Computed values

With DFT (r2SCAN), we obtain for Sc3P2 [Pnma] a phonon cutoff energy of 44 meV.

Calculations on Hf6Al2N [Fm-3m] with DFT (r2SCAN) yield a phonon cutoff energy of 62 meV.

Calculations on Ta$_2$Se [P4/nmm, tetragonal] with DFT (r2SCAN) yield a phonon cutoff energy of 26 meV.

Calculations on SnAuMg$_2$La [I4mm, tetragonal] with DFT (r2SCAN) yield a phonon cutoff energy of 35 meV.

With DFT (r2SCAN), we obtain for Cu7Ag [P4/mmm] a phonon cutoff energy of 31 meV.

With PBEsol on HSE06 bands, we obtain for electrons in MgZn7Se8 [F-43m] a phonon cutoff energy of 39 meV.

Calculations on negative charge carriers (e⁻) in wurtzite ZnSe [P6$_3$mc, hexagonal] with PBEsol on HSE06 bands yield a phonon cutoff energy of 31 meV.

Calculations on rocksalt TaC with DFT (r2SCAN) yield a phonon cutoff energy of 84 meV.

Calculations on Pd$_3$ErS$_4$ [Pm-3n, cubic] with DFT (r2SCAN) yield a phonon cutoff energy of 47 meV.

Calculations on CdNi$_4$Lu [F-43m, cubic] with DFT (r2SCAN) yield a phonon cutoff energy of 39 meV.

With PBEsol + spin-orbit coupling, we obtain for Sc6Te2S [C2/m] a phonon cutoff energy of 48 meV.

Calculations on PdHfAs [P-62m, hexagonal] with PBEsol + spin-orbit coupling yield a phonon cutoff energy of 31 meV.